DFT results

crystal & space group & system & method & remark & result & lab value \\
\hline
MgCdZn2Te4 & Cm & (010) surface, 6.6 Å film & DFT-PBEsol & - & ionization potential 5.33 eV & - \\
CsCl-type RuAl & - & (110) slab, 4.2-Å-thick slab & r2SCAN+D3(BJ)+SOC & - & near-Fermi-level density of states (DOS, window half-width ≈ 0.2 eV) 1.355 states/eV per atom & - \\
Pt$_2$CuAl$_6$ & P-3m1 & (10-10) slab, 14.3-Å-thick slab & DFT-PBE & - & surface formation energy 1.51 J/m² & - \\
BaPbTiSnO$_6$ & F-43m & - & DFT-PBE & - & conduction-band effective mass 0.45 m_e & - \\
KAuO2 & P21/c & - & SevenNet-l3i5+D3(BJ) (machine-learned potential) & - & bulk modulus B 58 GPa & - \\
manganite (HMnO$_2$) & - & O-site F (FO) (3-fold site), sublattice concentration 1/16 & DFT (LDA) & - & calculated largest E$_g$ near the Fermi energy 0.401 eV; calculated HOMO-LUMO gap 0.000 eV & - \\
MgPbO$_2$ & P4mm & freestanding sheet, 4L & r2SCAN+rVV10 & doubtful & E$_{vac}$ − E$_{CBM}$ 2.77 eV & - \\
wurtzite ZnO & - & - & DFT-HSE06 & - & calculated min. direct gap 2.413 eV & band gap 3.4 eV (298 K) \\
HfGeO$_4$ & P2/c & (001) slab, 4.9-Å-thick slab & HSEsol & - & E$_{vac}$ − E$_{CBM}$ 2.67 eV & - \\
ordered Ga$_{0.5}$Al$_{0.5}$N & P3m1 & neutral vacancy on the N sublattice (VN) (next to 1 Al and 3 Ga), 36-atom simulation cell & DFT (LDA) & doubtful & total spin magnetic moment of the cell 0.000 Bohr magnetons; largest single-site spin moment (m$_{max}$) 0.000 Bohr magnetons & - \\
YAl$_4$GaN$_6$ & C2 & - & MACE-MPA-0 (machine-learned potential) & - & VRH shear modulus G 87.04 GPa; E$_{Hill}$ 229.2 GPa; highest phonon frequency at q = 0 for the cell used in the calculation 728.5 1/cm & - \\
Nb$_2$VC$_3$ & Immm & - & PET-MAD-S 1.6 (machine-learned potential) & - & bulk modulus B 253 GPa & - \\
MnHgSeTe & P3m1 & (11-20) slab, 6.6-Å-thick slab & DFT-HSE06 & not the ground state & magnetic moment per atom 1.25 μB/atom & - \\
Si$_2$CGe & Cm & - & DFT-PBEsol & - & calculated energy band gap 0.00 eV & - \\
NbCoPb & F-43m & (110) slab, 4.2-Å-thick slab & DFT-PBEsol & - & nearest-neighbor distance averaged over all atoms 2.405 Å; slab thickness between the outermost nuclei 2.956 Å; minimum atomic pair distance r$_{min}$ 2.253 Å & - \\
In$_2$GaAl$_2$As$_5$ & R3m & - & DFT-PBE & - & ΔE$_f$ -0.33 eV/atom & - \\
Pb$_4$SnS$_2$Se$_3$ & R-3m & - & DFT-PBE & doubtful: the gap is so narrow that the bands may be inverted & reciprocal of the direction-averaged inverse hole effective mass 0.109 m_e & - \\
Sr$_2$HfSnO$_6$ & I4/m & - & MACE-MPA-0+D3(BJ) (machine-learned potential) & - & average volume per atom 13.5 Å3/atom & - \\
CsRb$_3$Pt$_2$Cl$_{12}$ & P-4m2 & - & DFT-r2SCAN & doubtful & reciprocal of the direction-averaged inverse hole effective mass 2.944 m_e & - \\
InCo$_3$BiS$_2$ & R-3m & - & DFT-PBEsol & - & near-Fermi-level density of states (DOS, window half-width ≈ 0.4 eV) 0.577 states/eV per atom; spin polarisation near the Fermi level 4.61 %; largest single-site spin moment (m$_{max}$) 0.295 Bohr magnetons & - \\
AlB$_5$N$_6$ & P-62m & - & rVV10 & - & VRH shear modulus G 71.37 GPa; E$_{Hill}$ 179.7 GPa & - \\
HfSnO4 & I41/amd & (110) surface, 9.6 Å film & PBE0@PBE & - & calculated min. direct gap 4.349 eV & - \\
PbWS$_4$ & I4$_1$/a & (001) slab, 15.5-Å-thick slab & DFT (LDA) & doubtful: it includes the strain energy of another functional's geometry & surface formation energy 0.28 J/m² & - \\
Al7P2As5 & R3m & Sn substituting for Al (site 1 of 7), 1 in 21 & SCAN & - & calculated largest E$_g$ near the Fermi energy 1.378 eV; calculated HOMO-LUMO gap 0.000 eV & - \\